ωB97M-V//ωB97X-D3(BJ) run on gaseous Ti(OMe)3(OSiMe3), name: trimethoxo(trimethylsiloxo)titanium finished: O 2p weight in the hole orbital created by vertical ionization = 48 %, C 2p weight in the hole orbital created by vertical ionization = 37 %, H 1s weight in the hole orbital created by vertical ionization = 5 %, RMS radius of the vertically ionized orbital = 2.4 Å